{"formula": "a single Ir adatom on Al(111) under 1.5% of biaxial compression", "xc": "transition-state theory on PBEsol", "remark": "not checked against measurements; the prefactor is assumed, and may be tenfold off", "surface exchange rate per path for the adatom at 25 °C [s⁻¹]": 2800, "surface exchange rate per path for the adatom at 100 °C [s⁻¹]": 260000, "surface exchange rate per path for the adatom at 250 °C [s⁻¹]": 5.1e+07, "surface exchange rate per path for the adatom at 400 °C [s⁻¹]": 1e+09}
{"formula": "a single Ni adatom on Cu(110) under 1.5% of biaxial compression", "xc": "transition-state theory on r2SCAN+rVV10", "remark": "not checked against measurements; the prefactor is assumed, and may be tenfold off", "surface exchange rate per path for the adatom at 25 °C [s⁻¹]": 7.8e+07, "surface exchange rate per path for the adatom at 100 °C [s⁻¹]": 7.2e+08, "surface exchange rate per path for the adatom at 250 °C [s⁻¹]": 9.1e+09, "surface exchange rate per path for the adatom at 400 °C [s⁻¹]": 3.7e+10}
{"formula": "single gold atom on the (0001) face of zinc", "xc": "transition-state theory on RPBE with r2SCAN+rVV10's prefactor", "remark": "the same calculation in r2SCAN+rVV10 missed its lab check on barriers; the prefactor is assumed, and may be tenfold off", "surface exchange rate per path for the adatom at 25 °C [s⁻¹]": 290, "surface exchange rate per path for the adatom at 100 °C [s⁻¹]": 25000, "surface exchange rate per path for the adatom at 250 °C [s⁻¹]": 4e+06, "surface exchange rate per path for the adatom at 400 °C [s⁻¹]": 6.7e+07}
{"formula": "single silicon atom on the (100) face of rhodium", "xc": "transition-state theory on PBEsol with r2SCAN+rVV10's prefactor", "remark": "the same calculation in r2SCAN+rVV10 missed its lab check on barriers; the prefactor is assumed, and may be tenfold off", "surface exchange rate per path for the adatom at 25 °C [s⁻¹]": 2.5e-06, "surface exchange rate per path for the adatom at 100 °C [s⁻¹]": 0.013, "surface exchange rate per path for the adatom at 250 °C [s⁻¹]": 230, "surface exchange rate per path for the adatom at 400 °C [s⁻¹]": 52000}
{"formula": "a single Ru adatom on Ta(110) with Sb in a quarter of its top layer", "xc": "transition-state theory on r2SCAN+rVV10", "remark": "not checked against measurements; the adatom is metastable, as it's lower once it enters or rearranges the surface; probably depends on the cell's size; the added element's arrangement is assumed; the prefactor is assumed, and may be tenfold off", "surface exchange rate per path for the adatom at 25 °C [s⁻¹]": 7.2, "surface exchange rate per path for the adatom at 100 °C [s⁻¹]": 1500, "surface exchange rate per path for the adatom at 250 °C [s⁻¹]": 700000, "surface exchange rate per path for the adatom at 400 °C [s⁻¹]": 2.1e+07}
{"formula": "a single Co adatom on Mo(110) with Ag in a quarter of its top layer", "xc": "transition-state theory on PBEsol with r2SCAN+rVV10's prefactor", "remark": "not checked against measurements; functionals disagree on its spin; the added element's arrangement is assumed; the prefactor is assumed, and may be tenfold off", "surface exchange rate per path for the adatom at 25 °C [s⁻¹]": 1.6e-12, "surface exchange rate per path for the adatom at 100 °C [s⁻¹]": 1.2e-07, "surface exchange rate per path for the adatom at 250 °C [s⁻¹]": 0.047, "surface exchange rate per path for the adatom at 400 °C [s⁻¹]": 59}
{"formula": "a single Zr adatom on Pt(100)", "xc": "transition-state theory on r2SCAN+rVV10", "remark": "this method missed its lab check on barriers; the prefactor is assumed, and may be tenfold off", "surface exchange rate per path for the adatom at 25 °C [s⁻¹]": 150, "surface exchange rate per path for the adatom at 100 °C [s⁻¹]": 18000, "surface exchange rate per path for the adatom at 250 °C [s⁻¹]": 4.1e+06, "surface exchange rate per path for the adatom at 400 °C [s⁻¹]": 8.3e+07}
{"formula": "single tantalum atom on the (211) face of tungsten", "xc": "transition-state theory on RPBE with PBEsol's prefactor", "remark": "the same calculation in r2SCAN+rVV10 missed its lab check on barriers; the prefactor is assumed, and may be tenfold off", "surface exchange rate per path for the adatom at 25 °C [s⁻¹]": 9.7e-21, "surface exchange rate per path for the adatom at 100 °C [s⁻¹]": 3e-14, "surface exchange rate per path for the adatom at 250 °C [s⁻¹]": 7.5e-07, "surface exchange rate per path for the adatom at 400 °C [s⁻¹]": 0.0095}
{"formula": "a single Ni adatom on Ag(100)", "xc": "transition-state theory on PBEsol with r2SCAN+rVV10's prefactor", "remark": "the same calculation in r2SCAN+rVV10 missed its lab check on barriers; the prefactor is assumed, and may be tenfold off", "surface exchange rate per path for the adatom at 25 °C [s⁻¹]": 68000, "surface exchange rate per path for the adatom at 100 °C [s⁻¹]": 2.5e+06, "surface exchange rate per path for the adatom at 250 °C [s⁻¹]": 1.5e+08, "surface exchange rate per path for the adatom at 400 °C [s⁻¹]": 1.5e+09}